{"formula": "hexagonal LaNiAg", "sg": "P-62m, #189", "xc": "PET-OMat-S (machine-learned potential)", "lowest zone-centre optic mode frequency (negative when imaginary) [cm-1]": 72.02}
{"formula": "hexagonal K6ZnSe4", "sg": "P63mc, #186", "case": "(0001) in-plane biaxial strain of +1.5%, no out-of-plane cell relaxation", "xc": "DFT (PBE)", "CBM effective mass [m_e]": 0.28}